Computed values

Crystal	Case	Theory	Remark	q_Bader(Hf) for one atom 2.8 Å from the defect center [e]	q_Bader(O) for one atom 3.0 Å from the defect center [e]	net Bader charge of one oxygen atom located 3.1 Å from the center of the defect, for the lower-valued of 2 kinds of site there [e]	Bader charge on a single O atom at 3.1 Å from the defect centre, the higher of 2 distinct values there [e]	q_Bader(O) for one atom 3.3 Å from the defect center [e]	q_Bader(O) for one atom 3.5 Å from the defect center [e]
baddeleyite-type hafnium oxide	oxygen-site vacancy paired with niobium on the hafnium site, q = +1, 4-fold coordinated O site, host O–Hf bond lengths 2.14–2.25 Å	r²SCAN	the vacancy's electrons may be shared out unevenly	2.54	-1.25	-1.38	-1.30	-1.37	-1.30